Simulation summary

Formula	Symmetry	System	Theory	Remark	Result
Sc₇In	Fm-3m, #225	lutetium substitutional on scandium (Lu_Sc) (next to 2 In and 10 Sc), 1-in-28 replacement	HSE06	doubtful: the average over energy may be far from the value at the Fermi level itself, and can even change the other way	DOS near EF (about ±0.4 eV) 0.946 states/eV per atom
SrCa₃Mg	Pm-3m, #221	indium substitutional on magnesium (In_Mg), 1-in-6 replacement	PBEsol	-	DOS near EF (about ±0.4 eV) 1.067 states/eV per atom
MgZr2In	I4/mmm	neutral H interstitial, 32-atom cell	HSE06	-	DOS near EF (about ±0.4 eV) 0.682 states/eV per atom
Pt6Al3In5Si	R3	-	PBEsol	-	DOS near EF (about ±0.4 eV) 0.229 states/eV per atom; Voigt–Reuss–Hill shear modulus 44.16 GPa; Young's modulus (Voigt–Reuss–Hill average) 119.7 GPa; Γ-point frequency of the computational cell's topmost phonon branch 332.8 1/cm; E_mix (ref. Pt₆In₈Si and Pt₆Al₈Si, both R-3) 60.10 meV atom⁻¹; ν_VRH 0.356
Hf₅AlPb₂	I4/mcm, #140	-	optPBE-vdW	-	DOS near EF (about ±0.4 eV) 0.837 states/eV per atom
Ag₂FeSnSe₂S₂	Pc, #7	-	PBEsol	not the ground state	DOS near EF (about ±0.4 eV) 0.376 states/eV per atom; electron spin polarization in an energy window around EF -64.49 %; largest on-site spin moment 3.120 μ_B; E_mix (ref. Ag₂FeSnSe₄ and Ag₂FeSnS₄, both Pmn21) 0.707 meV atom⁻¹
BaPt₂	Fd-3m, #227	iron substitutional on platinum (Fe_Pt), 1-in-16 replacement	r2SCAN+rVV10	-	DOS near EF (about ±0.4 eV) 0.493 states/eV per atom; electron spin polarization in an energy window around EF -18.63 %; net μ_spin per cell 2.731 μ_B; largest on-site spin moment 3.177 μ_B
La₉Al₃O₂	P-3m1, #164	nitrogen substitutional on oxygen (N_O), 1-in-4 replacement	PBEsol	-	DOS near EF (about ±0.4 eV) 0.954 states/eV per atom